Computed values

gas-phase dissociative electron attachment e⁻ + InH(OEt) → In(OEt) + H⁻ | PBE0-D3(BJ)//ωB97X-D3(BJ) (remark: not checked against measurements) | reaction threshold energy from thermochemistry at 0 K 0.30 eV
dissociative electron ionisation of an isolated Si2HCl5 molecule into SiCl3⁺, neutral SiHCl2 and 2 outgoing electrons, parent molecule: pentachlorodisilane | r2SCAN-D4//ωB97X-D3(BJ) (remark: not checked against measurements) | reaction threshold energy from thermochemistry at 0 K 10.96 eV
dissociative (e,2e) ionization of gas-phase WOF4(AsH3) to AsH3⁺ and neutral WOF4 | B2GP-PLYP-D3(BJ)//ωB97X-D3(BJ) (remark: not checked against measurements) | reaction threshold energy from thermochemistry at 0 K 10.14 eV
the gas-phase dissociative ionization e⁻ + InH3(PH3) → InH3⁺ (as loosely held pieces) + PH3 + 2 e⁻ | PBE0-D3(BJ)//ωB97X-D3(BJ) (remark: not checked against measurements) | reaction threshold energy from thermochemistry at 0 K 9.90 eV